First-principles data

[PET-MAD-S 1.6 (machine-learned potential)] GaAsSSe3 (P1, #1), lattice parameters set to InAsSSe3 values: lowest q = 0 optical phonon frequency ν_opt (minus sign if imaginary) = 51.05 cm^-1
[DFT (r2SCAN)] HfNiTi2Si4 (hafnium nickel titanium silicide) (Pm, #6): average volume per atom = 15 Å³/atom
[r2SCAN+rVV10+SOC] Pt3NbSe2Te6 (P3m1, #156): average volume per atom = 25 Å³/atom
[BLYP] intermetallic CaLaIr (I4mm, #107): average volume per atom = 30 Å³/atom